{"compound": "the gas-phase abstraction MoO2Br2 + CH3 → MoO2Br + CH3Br", "method": "PBE0-D3(BJ)//ωB97X-D3(BJ)", "remark": "the same calculation in ωB97M-V missed its lab check on activation energies; the saddle lies below the separated products", "enthalpic barrier at 298 K from infinitely separated reactants along the doublet reaction path [kJ mol⁻¹]": 27.7}
{"compound": "a-InGaZnO (In:Ga:Zn = 2:1:1)", "system": "Ga atom (neighbours O at 1.79, 1.83, 1.85 and 1.89 Å; nearest metal Zn at 3.06 Å), quenched sample no. 5, free of defects", "method": "HSE06 ΔSCF on r²SCAN geometries", "remark": "not checked against measurements; a learned potential made the glass", "core-electron binding energy shift ΔCEBE of Ga 2p from the Ga mean in the defect-free film [eV]": -0.25}